First-principles data

We ran harmonic transition-state theory on r2SCAN+rVV10//rev-vdW-DF2 on decomposition of adsorbed CCHCHC to adsorbed CHCHC and adsorbed atomic carbon on Al-terminated Ni2Al3(10-11) (remark: the same calculation in rev-vdW-DF2 missed its lab check on barriers) and found that its log10 of the forward rate constant in s⁻¹ (200 °C) is -3.5, its log10 of the forward rate constant in s⁻¹ (300 °C) is -0.6, its log10 of the forward rate constant in s⁻¹ (400 °C) is 1.5 and its log10 of the backward rate constant in s⁻¹ (300 °C, per site at unit coverages) is -5.0.

We ran harmonic transition-state theory on optB88-vdW//rev-vdW-DF2 on the reaction Rh(cod)(Cp)* → Rh(Cp)* + cod* on Rh(111) precovered with 5.1 H per nm² (1.57 nm² cell, cod: 1,5-cyclooctadiene) (remark: the same calculation in rev-vdW-DF2 missed its lab check on clean surfaces' barriers; DFT didn't follow the whole path; may be too fast, as any rise to the separated fragments isn't counted) and found that its log10 of the forward rate constant in s⁻¹ (200 °C) is -0.5, its log10 of the forward rate constant in s⁻¹ (300 °C) is 2.1 and its log10 of the forward rate constant in s⁻¹ (400 °C) is 3.9.

We ran harmonic transition-state theory on rev-vdW-DF2 on the reaction Al(CH2CHCH2)(CH3)2* → Al(CH2CHCH2)(CH3)* + CH3* on Al-terminated NiAl(100) (remark: this method missed its lab check on barriers) and found that its log10 of the forward rate constant in s⁻¹ (200 °C) is 9.4, its log10 of the forward rate constant in s⁻¹ (300 °C) is 10.0, its log10 of the forward rate constant in s⁻¹ (400 °C) is 10.4, its log10 of the backward rate constant in s⁻¹ (300 °C, per site at unit coverages) is 5.8 and its log10 of the reaction probability per collision from the gas (300 °C) is 0.0.

We ran harmonic transition-state theory on RPBE//rev-vdW-DF2 on Al(C2H5)3(ads) → Al(C2H5)2(ads) + C2H5(ads) on θ-CuAl2(001) (Al-terminated, I precoverage 6.2 nm⁻²) (1.46 nm² cell) (remark: may be too fast, as any rise to the separated fragments isn't counted; the reactant is unbound in this method, so this means little) and found that its log10 of the forward rate constant in s⁻¹ (200 °C) is -9.7, its log10 of the forward rate constant in s⁻¹ (300 °C) is -6.2 and its log10 of the forward rate constant in s⁻¹ (400 °C) is -3.7.

When the bond-breaking step NH3* → NH2* + hydrogen adatom on iridium (211) with a preadsorbed CH2CHCH2 density of 1.8 nm⁻² (1.09 nm² cell) is calculated with harmonic transition-state theory on rev-vdW-DF2 (remark: this method missed its lab check on clean surfaces' barriers), the log10 of the forward rate constant in s⁻¹ (200 °C) is 5.0, the log10 of the forward rate constant in s⁻¹ (300 °C) is 6.3, the log10 of the forward rate constant in s⁻¹ (400 °C) is 7.3 and the log10 of the backward rate constant in s⁻¹ (300 °C, per site at unit coverages) is -0.1.

When Cl atom transfer from adsorbed SiCl2OH to the Si-terminated Mo5Si3(110) surface, leaving SiClOH* is calculated with harmonic transition-state theory on RPBE//rev-vdW-DF2, the log10 of the forward rate constant in s⁻¹ (200 °C) is 9.3, the log10 of the forward rate constant in s⁻¹ (300 °C) is 10.0, the log10 of the forward rate constant in s⁻¹ (400 °C) is 10.5 and the log10 of the backward rate constant in s⁻¹ (300 °C, per site at unit coverages) is 5.1.

When O loss from WO2Cl2* to give WOCl2* and O* on the Si-terminated (112) facet of tetragonal-phase WSi2 already carrying 8.0 Cl adatoms per nm² (1.24 nm² cell) is calculated with harmonic transition-state theory on RPBE//rev-vdW-DF2 (remark: the surface itself rearranges; the layer rearranges into a higher form than its reference, and a lower one may exist; an adsorbed state may be short-lived; the layer has a lower arrangement that the search missed; may include a further rebuilding of the surface; may be too fast, as any rise to the separated fragments isn't counted; the reactant is unbound in this method, so this means little), the log10 of the forward rate constant in s⁻¹ (200 °C) is 5.9, the log10 of the forward rate constant in s⁻¹ (300 °C) is 7.2 and the log10 of the forward rate constant in s⁻¹ (400 °C) is 8.0.

When the loss of one I atom from adsorbed MoO2I2 to the Mo(321) surface, leaving MoO2I* and I*, at an iodine precoverage of 5.4 atoms per nm² (1.11 nm² cell) is calculated with harmonic transition-state theory on rev-vdW-DF2 (remark: this method missed its lab check on clean surfaces' barriers; the layer rearranges into a higher form than its reference, and a lower one may exist; the saddle has no imaginary mode on a rigid slab; may be too fast, as any rise to the separated fragments isn't counted), the log10 of the forward rate constant in s⁻¹ (200 °C) is -2.5, the log10 of the forward rate constant in s⁻¹ (300 °C) is 0.1 and the log10 of the forward rate constant in s⁻¹ (400 °C) is 2.0.

We ran harmonic transition-state theory on optB88-vdW//rev-vdW-DF2 on Al(CH3CH(CH2)CH3)2* + CuI* → Al(CH3CH(CH2)CH3)2I* + Cu* on Al/Cu-terminated η2-CuAl(001), axes b < c < a (remark: the same calculation in rev-vdW-DF2 missed its lab check on barriers) and found that its log10 of the forward rate constant in s⁻¹ (200 °C, per site at unit coverages) is 7.8, its log10 of the forward rate constant in s⁻¹ (300 °C, per site at unit coverages) is 8.7, its log10 of the forward rate constant in s⁻¹ (400 °C, per site at unit coverages) is 9.3 and its log10 of the backward rate constant in s⁻¹ (300 °C, per site at unit coverages) is 11.2.

We ran harmonic transition-state theory on rev-vdW-DF2 on AlCl3* dissociation into AlCl2* and Cl* on Al-terminated Al3Ta(110) with 7.2 preadsorbed Br atoms per nm² (1.4 nm² cell) (remark: this method missed its lab check on clean surfaces' barriers; the surface itself rearranges; the layer has a lower arrangement that the search missed; may include a further rebuilding of the surface; may be too fast, as any rise to the separated fragments isn't counted) and found that its log10 of the forward rate constant in s⁻¹ (200 °C) is 3.4, its log10 of the forward rate constant in s⁻¹ (300 °C) is 4.9 and its log10 of the forward rate constant in s⁻¹ (400 °C) is 5.9.

When the elementary step HCOOH* ⟶ CHOH* + O* on a Ru(10-15) surface precovered with trimethylenemethane, C(CH2)3, at 2.2 nm⁻² (1.35 nm² cell, tmm: trimethylenemethane) is calculated with harmonic transition-state theory on r2SCAN+rVV10//rev-vdW-DF2 (remark: the same calculation in rev-vdW-DF2 missed its lab check on clean surfaces' barriers; the layer rearranges into a lower form than its reference; an adsorbed state may be short-lived; the layer has a lower arrangement that the search missed; counts from the reactant's rearranged layer; the search may have missed a lower arrangement of the layer), the log10 of the forward rate constant in s⁻¹ (200 °C) is 3.5, the log10 of the forward rate constant in s⁻¹ (300 °C) is 5.1 and the log10 of the forward rate constant in s⁻¹ (400 °C) is 6.2.

When the reaction Ru(chd)(CO)2* → Ru(CO)2* + chd* on Al/Ru-terminated RuAl(110) (chd: 1,3-cyclohexadiene) is calculated with harmonic transition-state theory on rev-vdW-DF2 (remark: this method missed its lab check on barriers; DFT didn't follow the whole path), the log10 of the forward rate constant in s⁻¹ (200 °C) is 1.6, the log10 of the forward rate constant in s⁻¹ (300 °C) is 3.7, the log10 of the forward rate constant in s⁻¹ (400 °C) is 5.1 and the log10 of the backward rate constant in s⁻¹ (300 °C, per site at unit coverages) is 4.4.

We ran harmonic transition-state theory on r2SCAN+rVV10//rev-vdW-DF2 on the reaction BH3* → BH2* + H* on Pt(111) (remark: the same calculation in rev-vdW-DF2 missed its lab check on barriers; the saddle is mainly another motion than the bond's breaking; further bonds break past the saddle) and found that its log10 of the forward rate constant in s⁻¹ (200 °C) is 12.7, its log10 of the forward rate constant in s⁻¹ (300 °C) is 12.8, its log10 of the forward rate constant in s⁻¹ (400 °C) is 12.9, its log10 of the backward rate constant in s⁻¹ (300 °C, per site at unit coverages) is 10.1 and its log10 of the reaction probability per collision from the gas (300 °C) is 0.0.

When CoH(PF3)4* dissociation into Co(PF3)4* and H* on Si-terminated CoSi2(111) with 5.4 preadsorbed Cl atoms per nm² (1.49 nm² cell) is calculated with harmonic transition-state theory on optB88-vdW//rev-vdW-DF2 (remark: the same calculation in rev-vdW-DF2 missed its lab check on clean surfaces' barriers; only an estimate, as no saddle converged; may be too fast, as any rise to the separated fragments isn't counted), the log10 of the forward rate constant in s⁻¹ (200 °C) is 7.6, the log10 of the forward rate constant in s⁻¹ (300 °C) is 8.5, the log10 of the forward rate constant in s⁻¹ (400 °C) is 9.1 and the log10 of the reaction probability per collision from the gas (300 °C, if the layer doesn't block it) is -0.8.

We ran harmonic transition-state theory on r2SCAN+rVV10//rev-vdW-DF2 on the reaction Zr(N(CH3)2)3(Cp)* + H* → Zr(N(CH3)2)2(Cp)* + HN(CH3)2* on Al-terminated D023-ZrAl3(110) (remark: the same calculation in rev-vdW-DF2 missed its lab check on barriers; the saddle is only one stage's, and another may be higher; DFT didn't follow the whole path) and found that its log10 of the forward rate constant in s⁻¹ (200 °C, per site at unit coverages) is 0.9, its log10 of the forward rate constant in s⁻¹ (300 °C, per site at unit coverages) is 3.0, its log10 of the forward rate constant in s⁻¹ (400 °C, per site at unit coverages) is 4.5 and its log10 of the backward rate constant in s⁻¹ (300 °C, per site at unit coverages) is -8.4.

When MoI3* → MoI2* + I* on the Si-terminated (10-11) surface of hexagonal MoSi2 is calculated with harmonic transition-state theory on RPBE//rev-vdW-DF2 (remark: the surface itself rearranges; no saddle, as the path falls straight to the products), the log10 of the forward rate constant in s⁻¹ (200 °C) is 12.4, the log10 of the forward rate constant in s⁻¹ (300 °C) is 12.4, the log10 of the forward rate constant in s⁻¹ (400 °C) is 12.4 and the log10 of the backward rate constant in s⁻¹ (300 °C, per site at unit coverages) is 7.7.

We ran harmonic transition-state theory on r2SCAN+rVV10//rev-vdW-DF2 on CHCCHCC* dissociation to CHCC* and CHC* on Al–Ir-terminated IrAl(110) with an adlayer of 15.6 Al atoms nm⁻² (1.02 nm² cell) (remark: the same calculation in rev-vdW-DF2 missed its lab check on clean surfaces' barriers; the surface itself rearranges; the barrier may be too high, as the path starts above the reactants' lowest state) and found that its log10 of the forward rate constant in s⁻¹ (200 °C) is -5.7, its log10 of the forward rate constant in s⁻¹ (300 °C) is -2.3 and its log10 of the forward rate constant in s⁻¹ (400 °C) is 0.1.

When the reaction TiBr4* → TiBr3* + Br* on Al-terminated Al3Ti(110) precovered with 5.7 C2H5 per nm² (1.4 nm² cell) is calculated with harmonic transition-state theory on r2SCAN+rVV10//rev-vdW-DF2 (remark: the same calculation in rev-vdW-DF2 missed its lab check on clean surfaces' barriers; the barrier may be too high, as the path starts above the reactants' lowest state; the program warned about an electronic state; the layer rearranges into a higher form than its reference, and a lower one may exist; only an estimate, as no saddle converged; may be too fast, as any rise to the separated fragments isn't counted), the log10 of the forward rate constant in s⁻¹ (200 °C) is 3.8, the log10 of the forward rate constant in s⁻¹ (300 °C) is 5.3, the log10 of the forward rate constant in s⁻¹ (400 °C) is 6.4 and the log10 of the reaction probability per collision from the gas (300 °C, if the layer doesn't block it) is -8.1.

When the reaction Si2Cl6* → 2 SiCl3* on Ni/Si-terminated NiSi(111) precovered with 1.7 CH2CHCH2 per nm² (1.16 nm² cell) is calculated with harmonic transition-state theory on rev-vdW-DF2 (remark: this method missed its lab check on clean surfaces' barriers; the layer rearranges into a higher form than its reference, and a lower one may exist; DFT didn't follow the whole path; may be too fast, as any rise to the separated fragments isn't counted), the log10 of the forward rate constant in s⁻¹ (200 °C) is 0.2, the log10 of the forward rate constant in s⁻¹ (300 °C) is 2.3, the log10 of the forward rate constant in s⁻¹ (400 °C) is 3.7 and the log10 of the reaction probability per collision from the gas (300 °C, if the layer doesn't block it) is -9.7.

When the reaction CH3CHCHC* → CH3CCHC* + H* on Sc/Si-terminated ScSi(010) (axes c < a < b) is calculated with harmonic transition-state theory on optB88-vdW//rev-vdW-DF2 (remark: the same calculation in rev-vdW-DF2 missed its lab check on barriers), the log10 of the forward rate constant in s⁻¹ (200 °C) is 5.4, the log10 of the forward rate constant in s⁻¹ (300 °C) is 6.6, the log10 of the forward rate constant in s⁻¹ (400 °C) is 7.5 and the log10 of the backward rate constant in s⁻¹ (300 °C, per site at unit coverages) is 4.1.

When the reaction Ta(NH2)Cp(CO)2* → Ta(NH2)Cp(CO)* + CO* on N-terminated ε-TaN(10-11) is calculated with harmonic transition-state theory on r2SCAN+rVV10//rev-vdW-DF2 (remark: the same calculation in rev-vdW-DF2 missed its lab check on barriers), the log10 of the forward rate constant in s⁻¹ (200 °C) is 8.6, the log10 of the forward rate constant in s⁻¹ (300 °C) is 9.3, the log10 of the forward rate constant in s⁻¹ (400 °C) is 9.9 and the log10 of the backward rate constant in s⁻¹ (300 °C, per site at unit coverages) is 4.9.

We ran harmonic transition-state theory on optB88-vdW//rev-vdW-DF2 on the reaction Ti(CH3)2Cp2* → Ti(CH2)(CH3)Cp2* + H* on Si-terminated C54-TiSi2(111) precovered with 8.8 Si per nm² (1.82 nm² cell) (remark: the same calculation in rev-vdW-DF2 missed its lab check on clean surfaces' barriers; a pose with a barely broken bond is lower; an adsorbed state may be short-lived; the search may have missed a lower arrangement of the layer; only an estimate, as no saddle converged; may be too fast, as any rise to the separated fragments isn't counted) and found that its log10 of the forward rate constant in s⁻¹ (200 °C) is 5.7, its log10 of the forward rate constant in s⁻¹ (300 °C) is 6.7 and its log10 of the forward rate constant in s⁻¹ (400 °C) is 7.4.

When bond scission in SiFI2* yielding SiFI* + I* on Si-terminated HfSi(210) (axes chosen so that b < c < a) is calculated with harmonic transition-state theory on rev-vdW-DF2 (remark: this method missed its lab check on barriers), the log10 of the forward rate constant in s⁻¹ (200 °C) is 11.7, the log10 of the forward rate constant in s⁻¹ (300 °C) is 11.8, the log10 of the forward rate constant in s⁻¹ (400 °C) is 12.0 and the log10 of the backward rate constant in s⁻¹ (300 °C, per site at unit coverages) is 12.2.

When the reaction Ti(N(CH3)2)4* + H* → Ti(N(CH3)2)3* + HN(CH3)2* on Si/Ti-terminated Ti5Si3(0001) is calculated with harmonic transition-state theory on optB88-vdW//rev-vdW-DF2 (remark: the same calculation in rev-vdW-DF2 missed its lab check on barriers; the program warned about an electronic state; an H atom lies under the surface at this top, so a lower path may exist; a much lower path may exist; only an estimate, as no saddle converged), the log10 of the forward rate constant in s⁻¹ (200 °C, per site at unit coverages) is -6.6, the log10 of the forward rate constant in s⁻¹ (300 °C, per site at unit coverages) is -3.0, the log10 of the forward rate constant in s⁻¹ (400 °C, per site at unit coverages) is -0.5 and the log10 of the backward rate constant in s⁻¹ (300 °C, per site at unit coverages) is 1.2.